Simulation summary

| crystal | space group | case | functional | remark | result |
|---|---|---|---|---|---|
| surface reaction SiH₂Cl₂_ad → SiHCl₂_ad + H_ad on Si-terminated TaSi₂(101̄2) in the presence of 15.7 coadsorbed F per nm² | - | 1.53 nm² surface supercell | harmonic transition-state theory on rev-vdW-DF2 | this method missed its lab check on clean surfaces' barriers; the surface itself rearranges; the layer rearranges into a lower form than its reference; it may split as it lands; the layer has a lower arrangement that the search missed; counts from the reactant's rearranged layer; the search may have missed a lower arrangement of the layer; may include a further rebuilding of the surface | lg(k_fwd/s⁻¹) at 200 °C -6.3; lg(k_fwd/s⁻¹) at 300 °C -3.1; lg(k_fwd/s⁻¹) at 400 °C -0.9 |
| RhF6 adsorbed on Si-terminated MnP-type RhSi(011) (axes b < a < c) precovered with 7.6 CH3 per nm² | - | 1.58 nm² surface supercell | optB88-vdW//rev-vdW-DF2 | the same calculation in rev-vdW-DF2 missed its lab check on clean surfaces; the layer rearranges into a higher form than its reference, and a lower one may exist; the search may have missed a lower arrangement of the layer | ΔE_ads (negative for stable adsorption) -4.98 eV |
| [Cr(C₃H₂O₄)(OH)(H₂O)₃] in water | - | octahedral, quartet, ligand bound by 2 carboxyl O; ligand, in any protonation state: malonate | B3LYP-D4/C-PCM with no outer waters | - | shortest Cr–O(carboxyl) bond length 1.933 Å; longest Cr–O(carboxyl) bond length 1.939 Å; Cr–OOH distance 1.878 Å; distance from Cr to the nearest coordinated water oxygen 2.075 Å; longest Cr–O(aqua) distance 2.113 Å |
| hexagonal tantalum nitride | P6̄2m | migration of the helium interstitial, least favorable direction for diffusion, contained in the (001) plane | RPBE + harmonic transition-state theory on rescaled r2SCAN geometries and vibrations | not checked against measurements; most of the impurity would be trapped at vacancies, so a measured diffusivity would be lower | log10 diffusivity (m²/s, T = 100 °C) -40.0; log10 diffusivity (m²/s, T = 400 °C) -25.0; log10 diffusivity (m²/s, T = 800 °C) -18.0; effective activation energy of diffusivity, −kB d(ln D)/d(1/T), at 400 °C 2.49 eV; log10 of the diffusion pre-exponential factor D0 (m²/s) at 400 °C -6.3 |
| clean Mo(110) | - | C atom (in CH3Zn; bonded to 3 H and Zn) of reacted ZnMe2 (split into CH3Zn (on Mo) and CH3 (on Mo)), θ = 0.89 nm⁻² | r2SCAN on r2SCAN+rVV10 geometries | other products may be lower; a charge-transfer final state, so the main line may lie higher | Bader charge of C with the core hole (hole charge included) -1.17 e; ΔN_Bader of the adsorbate (core-hole state minus ground state, overestimates charge transfer) 0.68 |
| SiCl₂* → SiCl* + Cl* on the Mo/Si-terminated (110) surface of tetragonal MoSi₂ | - | - | optB88-vdW//rev-vdW-DF2 | the same calculation in rev-vdW-DF2 missed its lab check | Ea from the adsorbed reactant 0.12 eV; transition-state energy relative to the gas-phase reactant -2.34 eV |
| a-InGaZnO₄ (6.9 OH/nm²) | - | surface O atom (bonded to 2 Ga, and to Ta of the adsorbate; 1.5 Å below the adsorbate-free surface's top heavy atom) beside the adsorbed product of the step O-Ta(NtBu)(NEt2)2* + H2O → O-Ta(NtBu)(NEt2)(OH)* + HNEt2 (earlier: Ta(NtBu)(NEt2)3 binds at O-H and loses NEt2 as HNEt2), θ = 0.86 nm⁻² | r2SCAN ΔSCF on r2SCAN+rVV10 geometries | its lab check passed, but had no case like this; one small patch, and a learned potential made the glass; the surface is metastable, as it has a lower form; the product may have lower forms | BE(O 1s) relative to E_vac of the surface prior to adsorption (single-line experimental calibration) 535.26 eV; O 1s BE shift from the substrate signal 0.72 eV; initial-state contribution to the O 1s core-level shift relative to the substrate peak 0.26 eV; O 1s final-state shift vs. the substrate line 0.46 eV |
| triclinic ordered GeSe₀.₂₅S₀.₇₅ | P1̄ | scandium on the germanium site, ordered alloy, Wyckoff position 2i, coordinated by 3 S at a mean distance of 2.44 Å, growth conditions minimizing its formation energy, μ_Sc = -4.65 eV and μ_Ge = 0 eV referenced to the elemental phases | r2SCAN+rVV10 with HSE06 band edges + a hydrogenic model with r2SCAN's band mass | not checked against measurements | defect formation energy at the valence band maximum (q = 0) 2.44 eV |
| clean rutile GeO₂ (110) surface | - | ordered monolayer of the amine C10H6F17N (R-NH2 → RNH2*, R = 1H,1H,2H,2H-perfluorodecyl), 2.24 molecules/nm², 2 per cell | rev-vdW-DF2 | this kind of calculation missed its lab check; sensitive to the slab's thickness | z_max(molecules) − z_max(uncoated surface), excluding H atoms 9.1 Å |
| In-Ga-Zn oxide (amorphous, 2:1:2 metal atomic ratio) | - | In atom (bonded to 6 O; 3.21 Å from the defect) at an O vacancy holding two H (charge +2; as one H on metal and a hydroxyl; the missing O was bonded to 2 In and 1 Zn; nearest metals In at 1.8 Å, Zn at 2.5 Å, Zn at 2.7 Å, In at 2.8 Å and Zn at 3.2 Å) | r²SCAN | such values missed their lab check, which had only other elements; a learned potential made the glass; the structure isn't a minimum in HSE06; includes a lasting rearrangement of the glass; the sign means little, as η is near 1 | ¹¹⁵In NQCC (C_Q) -125 MHz; asymmetry parameter of the nuclear quadrupole interaction 0.93 |
| wurtzite gallium nitride | P6₃mc | defect pair of a nitrogen self-interstitial and scandium on the gallium site, charge +2, spin 1/2, about Cs symmetry, nucleus: N with 1 N at 1.18 Å, 1 Ga at 2.04 Å and 1 Sc at 2.37 Å, part of the defect and with the most spin, mean of 2 alike | HSE | - | isotropic part of the nitrogen-14 hyperfine tensor 12.3 MHz; axial part b of the ¹⁴N hyperfine interaction (A∥ = a_iso + 2b) 21.8 MHz; CQ(¹⁴N) 4.87 MHz; nuclear quadrupole coupling asymmetry η 0.24; Voronoi spin population of the atom 0.380 electrons; s-orbital spin population in the atom's PAW sphere 0.008 electrons |
| aluminum and phosphorus co-doped HfO₂, antipolar orthorhombic phase (Pbca), at 6.25% and 6.25% of cation sites, respectively | - | relaxed lattice parameters and positions (zero stress), one Hf₂₈Al₂P₂O₆₄ SQS, no configurational averaging | r2SCAN+rVV10 | - | average Bader charge per Al atom 2.59 e; average Bader charge per Hf atom 2.73 e; average Bader charge per P atom 3.84 e; average Bader charge per O atom -1.39 e |
| monoclinic ZrO2 | P21/c | C on O's site next to N on O's site, charge 0, spin 1/2, on the O site with 4 Zr at a mean 2.21 Å and the O site with 3 Zr at a mean 2.09 Å, about C1 symmetry, nucleus: O with 3 Zr at 2.06 to 2.14 Å, 4.95 Å from the atom with the most spin | DD-PBE0 on HSE06 geometries | this charge is never the stable one | ¹⁷O hyperfine coupling (Axx + Ayy + Azz)/3 -10.6 MHz; electron–nuclear dipolar coupling constant T for ¹⁷O (A∥ = A_iso + 2T) -1.58 MHz; nuclear quadrupole coupling constant of ¹⁷O -0.92 MHz; Voronoi spin population of the atom 0.010 electrons |
| amorphous indium-gallium oxide (2:1 In:Ga) | - | O atom (bonded to 3 Ga; 2.67 Å from the defect) at an O vacancy holding two H (charge 0; as two H on metals; the missing O was bonded to 2 In and 2 Ga; nearest metals Ga at 2.0 Å, Ga at 2.0 Å, In at 2.6 Å, In at 2.6 Å and Ga at 3.5 Å) | LAK on r2SCAN geometries | such values missed their lab check; a learned potential made the glass | ¹⁷O NMR quadrupolar coupling parameter C_Q 5.03 MHz |
| amorphous gallium-zinc oxide (5:1 Ga:Zn) | - | O atom (bonded to 2 Ga and 1 Zn at 1.85 to 2.06 Å), defect-free, melt-quenched sample 5 | LAK on r2SCAN geometries | such values missed their lab check; a learned potential made the glass | ¹⁷O NMR quadrupolar coupling parameter C_Q 5.68 MHz |
| polar Pca2₁ ZrO₂ with cation-site fractions of 6.25% Ca and 12.5% Ta | - | no applied stress, one quasirandom Zr₂₆Ta₄Ca₂O₆₄ supercell, lowest-energy route found for polarity inversion of 32 f.u., path unconstrained | HSE06 on r2SCAN+rVV10 geometries | - | theoretical band gap (at the transition state) 5.3 eV |